{"compound": "TiMnS₄", "space_group": "P2/m, No. 10", "system": "2D slab, 1L", "method": "hybrid DFT (HSE06)", "largest atomic spin magnetic moment [μB]": 3.344}